{"formula": "Mo₃AsP₂", "sg": "R32", "case": "R32-ordered, unlike-pair fraction 58%", "xc": "mTASK", "calculated bandgap energy [eV]": 0.0}